Q: What does PET-MAD-S 1.6 (machine-learned potential) give for Cu2ZnI4 (space group I-42m, No. 121)?
A: The lowest zone-centre optic mode frequency (negative when imaginary) is 52.05 cm-1.

Q: What does DSH give for In2Al3P4Sb (space group R3m) (+2% biaxial strain in the (11-20) plane)?
A: The computed band gap is 0.96 eV.

Task: estimate the PET-OMAD-S (machine-learned potential) result for ZnInGaSnN4 (space group Pm, No. 6).
Answer: lowest zone-centre optic mode frequency (negative when imaginary) 94.39 cm-1

Task: estimate the BLYP result for RuCuAl (space group Fmmm).
Answer: electronic density of states near the Fermi level (within about 0.2 eV) 0.745 states/eV per atom

Task: estimate the PBEsol result for Pt6ZnSb (space group Fm-3m, No. 225).
Answer: VRH Poisson's ratio 0.370, polycrystalline P-wave velocity 4.201 km s⁻¹, polycrystalline shear wave velocity 1.908 km s⁻¹ and Debye characteristic temperature from elastic data 257.4 K

Task: estimate the HSE06 result for Cd3SnSe4 (space group I-42m, No. 121).
Answer: mean atomic volume 31.2 Å³ per atom

Q: What does HSE06 give for WMoRu (space group P4/nmm) (remark: without LO-TO splitting)?
A: The highest Γ-point phonon frequency is 296 cm-1.

Q: What does TM give for Mg2ZnCu2O5 (space group Imm2, No. 44) (remark: doubtful: the cell isn't fully relaxed)?
A: The enthalpy of formation is -1.46 eV/atom.

Task: estimate the PBEsol result for TiTaRe2Mo4 (space group R-3m, No. 166).
Answer: computed band gap 0.00 eV

Q: What does EAM (force field) give for Ti2CuAl5 (space group P4/mmm, No. 123)?
A: The G_H is 29.91 GPa, the modulus of elasticity (Hill average) is 77.44 GPa, the second-order elastic constant C11 is 98.08 GPa, the second-order elastic constant C12 is 60.92 GPa, the second-order elastic constant C13 is 46.68 GPa and the second-order elastic constant C33 is 73.11 GPa.

Q: What does r2SCAN give for ordered Ga0.75Al0.25Sb (space group P-43m, No. 215) (at 8 GPa)?
A: The mean atomic volume is 25.9 Å³ per atom.

Q: What does PBEsol+SOC give for FeCo3Ga4 (space group P4/mmm, No. 123) (remark: doubtful)?
A: The magnetic moment per atom is 0.23 Bohr magnetons per atom.